DFT results

AlFeMnMo (space group P4mm, tetragonal), vanadium incorporated on the manganese sublattice, 1-in-8 replacement by r2SCAN+rVV10 → electronic DOS in a window of about ±0.4 eV centered on the Fermi energy 0.529 states/eV per atom